## Al<sub>2</sub>O<sub>3</sub> (amorphous) contacted on both sides by TaN(001), Al atom (bonded to 3 O at 1.85 to 1.90 Å and 1 Ta at 2.71 Å; 2.4 Å into the amorphous Al2O3 from the electrode's outer plane) in a stack
LAK ΔSCF on r²SCAN geometries results
remark: atoms' shifts narrowly missed their lab check; one small model of the interface; the stack has a lower, rebuilt form; the oxide's binding energies are probably too high
Al 2p CEBE (zero at E<sub>F</sub>, scale calibrated to one measured line): 74.82 eV

## reactant-side complex (gas-phase ligand exchange, TaH<sub>2</sub>Cl<sub>3</sub> + AlH<sub>3</sub> → TaH<sub>3</sub>Cl<sub>2</sub> + AlH<sub>2</sub>Cl), 2S+1 = 1
PBE0-D3(BJ)//ωB97X-D3(BJ) results
remark: not checked against measurements
enthalpy relative to the separated reactants at 298 K: -147.5 kJ/mol

## CH3OH adsorbed on Ru(0001) precovered with 9.8 CO per nm², 1.02 nm² cell
RPBE//rev-vdW-DF2 results
remark: the same calculation in rev-vdW-DF2 missed its lab check on clean surfaces
adsorption energy ΔE<sub>ads</sub> (exothermic negative): 0.08 eV
ΔE<sub>ads</sub> relative to the clean surface (positive = weaker adsorption): 0.20 eV

## Ga<sub>2</sub>O<sub>3</sub> in the amorphous state, Ga atom (bonded to 5 O; 2.37 Å from the defect) at interstitial H (charge -1; as a hydroxyl; nearest metals Ga at 2.4 Å, Ga at 2.5 Å, Ga at 2.7 Å, Ga at 3.3 Å and Ga at 3.3 Å)
LAK on r²SCAN geometries results
remark: such values missed their lab check; a learned potential made the glass; metals trap two of the electrons; includes a lasting rearrangement of the glass
⁷¹Ga quadrupolar coupling constant C_Q: 28.9 MHz

## wurtzite GaN, Fe replacing Ga paired with In replacing Ga (Fe<sub>Ga</sub>–In<sub>Ga</sub>), charge 0, spin 5/2, about Cs symmetry, nucleus: Ga with 4 N at 1.94 to 1.95 Å, 3.17 Å from the atom with the most spin, mean of 2 alike
PBEsol on HSE06 geometries results
⁶⁹Ga quadrupole coupling constant: -2.40 MHz
N↑ − N↓ in the atom's Voronoi cell: 0.014 electrons

## clean Rh(111), Cl atom (bonded to Si, and to Rh of the surface; one of 2 alike) of intact adsorbed SiMeCl3, surface coverage 1.01 nm⁻²
RPBE ΔSCF on r²SCAN+rVV10 geometries results
remark: its lab check passed, but had no case like this; at best metastable, as a reacted form is lower
binding energy of the Cl 2p3/2 photoemission line (zero at the Fermi level, calibrated using one measured line): 200.15 eV

## c-In<sub>2</sub>O<sub>3</sub>, Mo replacing In paired with N replacing O (Mo<sub>In</sub>–N<sub>O</sub>), charge +2, on the In site with 6 O at 2.13 to 2.23 Å, atom: Mo with 1 N at 1.75 Å and 5 O at 1.90 to 2.35 Å, part of the defect
r²SCAN ΔSCF results
remark: such values missed their lab check, which had only other elements; less sure, as charge may have moved towards the hole
Mo 3d core-level shift with respect to Mo_In in the +3 charge state: -1.22 eV
final-state screening term in ΔE<sub>B</sub>(Mo 3d) relative to Mo_In(q = +3): 0.14 eV

## O vacancy close to the SiO<sub>2</sub>/Al<sub>0.25</sub>Ga<sub>0.75</sub>N interface for the two polar orientations of Al<sub>0.25</sub>Ga<sub>0.75</sub>N, a-SiO<sub>2</sub>/Al<sub>0.25</sub>Ga<sub>0.75</sub>N(000-1) N-face, interface 2, 5.8 Å into the a-SiO<sub>2</sub>, site bonded to 2 Si
r²SCAN results
remark: one site in one model; a metastable level in HSE06; a nearby site is lower; a lower state of another sort isn't counted; the same calculation in HSE06 missed its lab check
Fermi level position above the Al<sub>0.25</sub>Ga<sub>0.75</sub>N VBM where the stable charge state changes between +1 and 0: 0.71 eV